{"formula": "a free-standing (111) film of 3 cation layers cut from cubic P-43m ZrO2", "case": "bare, held to its symmetry", "xc": "r2SCAN+rVV10", "remark": "not checked against measurements; keeps its phase only while its symmetry is held", "tensile surface stress along the 7.22 Å in-plane lattice vector (compression negative) [N/m]": 5.34, "τ⊥ (surface stress normal to the 7.22 Å cell edge, tension positive) [N/m]": 5.34, "unsigned shear surface stress along the cell's 7.22 Å side [N/m]": 0.00}